{"compound": "In₃Sc₄N₇", "space_group": "I4/mmm", "system": "I4/mmm order with 38% unlike pairs", "method": "hybrid DFT (HSE06)", "calculated electronic band gap [eV]": 1.5}
{"compound": "Sn₃ZrTeS₇", "space_group": "Pm", "method": "DFT (LDA)", "calculated electronic band gap [eV]": 0.0}
{"compound": "SnCdCs₂TeSe₃", "space_group": "Cmc2₁", "method": "DFT (r2SCAN)", "calculated electronic band gap [eV]": 2.0}
{"compound": "Zn₃Hg₄MgS₈", "space_group": "P3m1", "method": "revM06", "calculated electronic band gap [eV]": 3.0}
{"compound": "BiCsSSe", "space_group": "R3m", "system": "-0.8% biaxial strain in the (0001) plane", "method": "hybrid DFT (HSE06)", "calculated electronic band gap [eV]": 1.8}
{"compound": "orthorhombic antimony sesquioxide", "space_group": "Pccn", "system": "-2.25% uniaxial strain along [001]", "method": "HSE06@PBE", "calculated electronic band gap [eV]": 2.8, "measured": "unstrained Sb2O3 (orthorhombic, Pccn): optical gap = 3.3 eV"}
{"compound": "Rh₁₂Mn₂MoCr", "space_group": "I4/mmm", "method": "PBEsol+DMFT", "calculated electronic band gap [eV]": 0.0}
{"compound": "Ga₄Mn₃PdY₂", "space_group": "P4̄m2", "method": "r²SCAN+rVV10", "calculated electronic band gap [eV]": 0.0}
{"compound": "C₄H₆N₂Se₃", "space_group": "P2₁/c", "system": "on the lattice of C4H6N2S3", "method": "PBEsol+D3(BJ)", "calculated electronic band gap [eV]": 2.2}
{"compound": "GaCdSbSe", "space_group": "R3m", "method": "M06-SX", "calculated electronic band gap [eV]": 0.9}
{"compound": "Ga5Al3P6As2", "space_group": "Cm", "method": "hybrid DFT (HSE06)", "calculated electronic band gap [eV]": 2.2}
{"compound": "Rh₄VMg₃", "space_group": "R3̄m", "method": "DFT (PBEsol)", "calculated electronic band gap [eV]": 0.0}
{"compound": "Mn₂BeMgTe₄", "space_group": "Cm", "method": "DFT (r2SCAN)", "calculated electronic band gap [eV]": 1.8}
{"compound": "Ni₄CaSrF₁₂", "space_group": "C2/m", "method": "B1WC", "calculated electronic band gap [eV]": 5.0}
{"compound": "CuInSn", "space_group": "R-3m", "method": "HISS+SOC", "calculated electronic band gap [eV]": 0.0}
{"compound": "PdHf", "space_group": "Pmma", "system": "on the lattice of TiPd", "method": "hybrid DFT (HSE06)", "calculated electronic band gap [eV]": 0.0}